First-principles data

When LaCoNiP<sub>2</sub> (I-4m2, #119) (+1% biaxial strain parallel to (001)) is calculated with r2SCAN, the volume is 16.2 Å^3/atom.

When MgGd<sub>3</sub>O (R-3m, #166) is calculated with MACE-MPA-0 (machine-learned potential), the volume is 23.5 Å^3/atom.

We ran rVV10 on In<sub>4</sub>SeS<sub>3</sub> (Cm, #8) (-1% biaxial strain parallel to (100)) and found that its volume is 28.0 Å^3/atom.

When Be<sub>4</sub>Se<sub>3</sub>O (P-43m, #215) (-1% uniaxial strain parallel to [110]) is calculated with PET-OMat-S (machine-learned potential), the volume is 14.2 Å^3/atom.